Simulation summary

Crystal; Space group; Theory; Compression modulus [GPa]
monoclinic In2Al2As3Sb; Pm, #6; PET-MAD-S 1.6 (machine-learned potential); 58
monoclinic Sc2InAl2N5; Cm, #8; PET-OMAD-S+D3(BJ) (machine-learned potential); 203
cubic In4Sb3As; P-43m, #215; PET-OMat-S (machine-learned potential); 37
hexagonal TaNbC2; P-6m2, #187; DFT (PBE); 280